H2O adsorbed on bare Cu(110), coverage 0.93 per nm², intact by RPBE → min. d(O–Cu), adsorbate O to surface Cu 2.30 Å
w-Al₀.₆₇Sc₀.₃₃N:(Be,O) with Be substituting 4.17% of cations and O substituting 4.17% of anions, no applied stress, one SQS realization with cell contents Al₃₀Sc₁₆Be₂N₄₆O₂ by r2SCAN+rVV10 → clamped static relative permittivity perpendicular to the c axis 9.38, ε_33^S (static) 13.24
InGaZnO₄ [P2/m], vacancy–H complex (V_{In}–Hᵢ), ordered rows of Ga and Zn, defect charge -2, Cs point symmetry by RPBE at r2SCAN's lattice → d(H–O) at the defect 0.982 Å
CH2CHCHCH2 adsorbed on N/Ti-terminated TiN(100) by r2SCAN+rVV10//rev-vdW-DF2 (remark: the same calculation in rev-vdW-DF2 missed its lab check) → adsorption energy (negative values indicate binding) -1.55 eV, energy of formation from CH₄(g) and H₂(g) 3.80 eV